First-principles data

Compound & Symmetry & Case & Method & Remark & Result \\
\hline
a shorted capacitor of polar (Pca21) Hf0.5Zr0.5O2 (001) between Ti-ended TiN(111) electrodes & - & 8 cation planes thick, ordered alloy, rock-salt TiN strained to fit the film, abrupt single-domain model, polarization counted from cubic fluorite, with 1/2 O removed for each outermost cation at its top interface, polarized toward the top interface, at the interface that the polarization points away from & r²SCAN+rVV10 & not checked against measurements; the film became distorted at an interface & Hf(film)–Ti(electrode) contacts per unit interface area 12.6 per nm²; min. contact length (film Hf to electrode Ti) 2.92 Å; interatomic distance averaged over Hf(film)···Ti(electrode) contacts 3.39 Å \\
first transition state in the aqueous oxidation of the Si-H bond of Si(OSiH3)(SiH3)(OH)-H (a cluster model of silicon with oxygen) by H2O2 & - & 3 further explicit waters, etchant at 1 mol/L, multistep oxidation; at this point: Si-O forms and H transfer & B3LYP-D4/C-PCM & - & d(Si–H) for the bond to the leaving group 1.484 Å; modulus of the imaginary frequency ωi 486 cm-1; forming Si–O bond distance 1.964 Å; attack angle relative to the bond to the leaving group 85 ° \\
amorphous In-Ga-Zn oxide (In:Ga:Zn = 2:3:1) & - & In atom (bonded to 6 O; 3.74 Å from the defect) at an O vacancy holding one H (charge -1; as H on metal; the missing O was bonded to 1 In and 2 Ga; nearest metals Ga at 1.6 Å, Ga at 2.2 Å, In at 2.5 Å, Ga at 2.7 Å and Ga at 3.5 Å) & LAK on r²SCAN geometries & such values missed their lab check, which had only other elements; a learned potential made the glass; it may ionize in a larger cell; metals trap two of the electrons, and in HSE06 such forms are almost never as stable as charge +1 & ¹¹⁵In quadrupolar coupling constant C_Q 303 MHz \\
perovskite SrZrO3 with 6 Sr replaced by Ca in a supercell of 8 formula units & - & one quasi-random cell, stress-free, space group P21/m, pseudocubic axes a ≤ b ≤ c & LDA & the same calculation in r2SCAN+rVV10 missed its lab check & soft-mode frequency (E ∥ a) 95 cm-1; soft TO mode frequency for E ∥ b 106 cm-1; frequency of the soft mode polarized along c 196 cm-1; ratio of the soft-mode dielectric strength to the ionic permittivity along a 0.46; relative contribution of the soft mode to the lattice dielectric constant along b 0.17; proportion of the ionic dielectric response along c arising from the soft phonon 0.22 \\
HfF4(100) & - & reaction Hf* + 4 F* → Hf vacancy + HfF4(g) at a top Hf atom (originally bonded to 6 F), 1.52 nm² cell & RPBE//r²SCAN+rVV10 & not checked against measurements & ΔE_des of the etch product 0.81 eV \\
Mg/La co-doped SrHfO3 perovskite (1 Mg replacing Hf and 2 La replacing Sr per 8 f.u.) & - & lowest arrangement found, stress-free, space group P1 & r²SCAN+rVV10 & not checked against measurements & ⟨Mg–X⟩ bond length 2.091 Å; shortest bond distance involving magnesium 2.070 Å; ECN of Mg 6; maximum deviation of magnesium from its ideal crystallographic position 0.02 Å; maximum deviation of oxygen from its ideal crystallographic position 0.54 Å \\
HF + SiCl(OH)2(OSiH3) reaction yielding HCl + SiF(OH)2(OSiH3) in water & - & undissociated molecules at 1 mol/L in pure water, no explicit solvent & ωB97M-V/C-PCM//B3LYP-D4 & checked against only a few measurements & Gibbs free energy of reaction at 25 °C -48.1 kJ mol⁻¹ \\
cyclo[C(CHCH3)CCHCHCH]* on Ru(10-15) & - & - & RPBE//rev-vdW-DF2 & the same calculation in rev-vdW-DF2 missed its lab check & formation energy (reference species: CH4(g), H2(g)) 7.94 eV \\
Mo deposition reaction MoF5(g) + 5/3 (CH3)3CNH2(g) → Mo(s) + 5/3 CH3C(CH2)CH3(g) + 5/6 N2(g) + 5 HF(g) & - & - & rev-vdW-DF2 & this method missed its lab check, putting depositions too far uphill & reaction energy (electronic) 3.18 eV; free energy change of the reaction at 200 °C, 1 bar of each gas -0.33 eV; free energy change of the reaction at 300 °C, 1 bar of each gas -0.99 eV; free energy change of the reaction at 400 °C, 1 bar of each gas -1.65 eV \\
SiH(a) → H(a) + Si(a) on the Mo3Si(110) surface terminated by Si & - & - & harmonic transition-state theory on optB88-vdW//rev-vdW-DF2 & the same calculation in rev-vdW-DF2 missed its lab check on barriers & log10 of the forward rate constant in s⁻¹ at 200 °C 9.7; log10 of the forward rate constant in s⁻¹ at 300 °C 10.2; log10 of the forward rate constant in s⁻¹ at 400 °C 10.6; log10 of the reverse rate coefficient in s⁻¹ per surface site at 300 °C, for unit coverages of the reacting species 11.4 \\
amorphous SiO2 with 4.1 OH per nm² & - & surface O atom (bonded to H and Si, and to Mo of the adsorbate; donating an H bond to O; level with the adsorbate-free surface's top heavy atom) beside intact adsorbed MoOCl4, coverage 0.69 per nm² & PBEsol ΔSCF on r²SCAN+rVV10 geometries & its lab check passed, but had no case like this; one small patch, and a learned potential made the glass; the surface is metastable, as it has a lower form & BE(O 1s) relative to E_vac of the surface prior to adsorption (single-line experimental calibration) 538.27 eV; O 1s relative binding energy (substrate line set to zero) 0.11 eV \\
pristine Cu(110) & - & inhibitor layer of butanethiol (bound by BuSH → C4H9S* + ½ H2), 1.08 nm² cell & RPBE//r²SCAN+rVV10 & r2SCAN+rVV10 missed its lab check on layers' densities and losses & saturation coverage, until sites run out or further molecules gain over 1.4 eV less than the first 4.6 molecules per nm² \\
the gas-phase dissociative ionization e⁻ + CoCp(C2H4)2 → Co(C2H4)2⁺ + Cp + 2 e⁻ & - & - & PBE0-D3(BJ)//ωB97X-D3(BJ) & not checked against measurements & 0 K thermochemical limit for the reaction 8.58 eV \\
W replacing Si at the (103)[010] STGB in C11b WSi2 & - & one antisite atom per 1.00 nm² & r2SCAN & not checked against measurements & impurity segregation energy at the most favourable site with respect to a substitutional lattice site in bulk WSi2 (negative = exothermic) -1.96 eV \\
Ta(CH3C(CH2)CH3)I4 on Al-terminated Al3Ta(110) & - & - & rev-vdW-DF2 & - & shortest adsorbate-to-substrate Ta–Al bond distance 2.78 Å; shortest Ta-Ta bond length at the adsorbate/surface interface 2.92 Å; shortest adsorbate-to-substrate C–Al bond distance 2.05 Å; shortest adsorbate-to-substrate I–Al bond distance 2.64 Å; intra-adsorbate Ta–C bond length 2.39 Å; intra-adsorbate Ta–H bond length 2.19 Å \\
4H-SiC & P63mc & Pd on Si's site, on the 2b site with 4 C neighbours at a mean 1.89 Å & HSE06 & - & nearest-neighbor Pd-C distance (charge state +2) 2.00 Å; magnitude of the Pd displacement from its lattice site for defect charge +2 0.03 Å; nearest-neighbor Pd-C distance (charge state +1) 2.02 Å; magnitude of the Pd displacement from its lattice site for defect charge +1 0.04 Å; nearest-neighbor Pd-C distance (charge state 0) 2.03 Å; magnitude of the Pd displacement from its lattice site for defect charge 0 0.02 Å \\
wurtzite GaN & P63mc & vacancy of Ga next to interstitial H, net spin 1 μB at charge -1 and 0 μB at charge -2 & r2SCAN & such energies were too low in their lab check & photon energy of vertical emission on electron capture at charge -1, if radiative 0.60 eV; vertical photoionisation energy for electron release from charge state -2 1.44 eV; vertical transition energy for radiative hole capture, initial charge state -2 0.93 eV; E_abs for hole photoemission to the valence band from q = -1 (vertical) 1.77 eV \\
thermal ALD of Rh on Rh(211) from Rh(acac)(CO)2, then O3 & - & doses: 10 Pa for 2 s then 100 Pa for 10 s, with 5 s purges, acac: acetylacetonate & a mean-field microkinetic model on RPBE//rev-vdW-DF2 (worse than guessing on published processes) & this model missed its lab check; every site acts as a step edge in the model; the precursor already loosens a ligand as it lands; the model has no sink for the precursor's carbon, so any that stays limits growth; no sign that the precursor is stable; saturation is unsure, as dense layers rebuild the surface; near this end, the outcome rests on a by-product's vapour pressure, which is very unsure & top of the ALD temperature window over a 50 to 400 °C sweep 400 °C \\
cubic diamond (carbon) & - & N on a lattice site paired with a C self-interstitial (N_C–C_i), in its lowest form at each charge & HSE06 & - & change in defect formation energy at -1.5% volumetric strain under hydrostatic deformation, charge state -1, Fermi level at the VBM 440 meV; change in defect formation energy at +1.5% volumetric strain under hydrostatic deformation, charge state -1, Fermi level at the VBM -429 meV; change in defect formation energy at -2% biaxial strain in the (001) plane, most favorable orientation, charge state -1, Fermi level at the VBM -7 meV; change in defect formation energy at +2% biaxial strain in the (001) plane, most favorable orientation, charge state -1, Fermi level at the VBM -1674 meV; change in defect formation energy at -1% strain under uniaxial stress along [110] for charge state -1, most favorable orientation, Fermi level at the VBM -44 meV; change in defect formation energy at +1% strain under uniaxial stress along [110] for charge state -1, most favorable orientation, Fermi level at the VBM -424 meV \\
gas-phase reaction Zr(hmds)(OMe)3 → Zr(OMe)3 + hmds & - & hmds: bis(trimethylsilyl)amido & PBE0-D3(BJ) & - & Zr-N bond length to the leaving ligand in the reactant 2.081 Å; total Wiberg-Mayer bond order to the leaving ligand 0.83; relaxed force constant of the bond that breaks 237 N/m; Bader charge of the leaving ligand in the reactant -0.63 e; De to unrelaxed fragments 482 kJ mol⁻¹ \\
Sb substituting for Si at the coincidence interface of B20 CoSi(001) with O-terminated α-quartz SiO2(0001) & - & one solute atom per 1.54 nm², matched at 8:7 surface cells, rotated by 0°, SiO2 strained by 2.9% and 1.8% & r2SCAN & not checked against measurements; an idealized interface, with no sites tried inside the SiO2; the partner has distorted; the host has moments that may be an artifact; the interface was relaxed in a higher electronic state; the conductor would break within itself first; the fracture surfaces are metastable; the bare oxygen-rich face may have a lower form & fracture-surface segregation energy of a substitutional solute relative to bulk CoSi, solute on the CoSi side (negative if bound) -3.90 eV \\
hexafluorobutadiene adsorbed on bare CoSi2(111), ending in a Si-Co-Si trilayer & - & coverage 0.91 per nm², intact & r²SCAN+rVV10 & at best metastable, as a reacted form is lower in r2SCAN+rVV10 & substrate deformation energy E_def,sub 0.26 eV; adsorbate deformation energy 2.98 eV; interaction energy of adsorbate and substrate frozen in their adsorbed geometries -4.97 eV; ΔEc,nl on adsorption (nonlocal dispersion term) -0.52 eV \\
amorphous Si40C44H60 (SiC:H, [H] = 42 at.%) & - & reaction Si-Si + H2 → Si-H + H-Si of one molecule with one Si-Si bond, at one 2.28 Å bond picked as typical, with the attacked Si bonded to 2 C and 2 Si, and the leaving Si to 3 C and 1 Si at angles of 103°, 112° and 117° to the bond & r²SCAN+rVV10 & not checked against measurements; the glass is a bond-switching model & energy of the unreacted molecule adjacent to the bond vs. the isolated molecule and guest-free glass 0.12 eV \\
non-crystalline HfO2 with 6.7 F atoms per square nanometre & - & etch step *HfF5 + *O + HF(g) + H2O(g) → *HfF5-F + *O-H + H2O(g) (HF splitting its H-F bond over HfF5 and O, with H2O as the proton's relay), at a site where one Hf atom starts bonded to F at 1.89, F at 2.06, F at 2.09, F at 2.15, F at 2.16, O at 1.96 Å, 1.19 nm² cell & HSE06-D3(BJ)//r²SCAN+rVV10 & not checked against measurements; a barrierless path may exist; a better way to the gas may need less; a higher saddle may lie on the way; a lower path may exist; one patch of a glass that a learned potential made; one site of one small amorphous model; the saddle may be that of another motion; the surface is metastable, as it has a lower form & overall barrier including desorption (largest rise from any state to a later one) 1.43 eV \\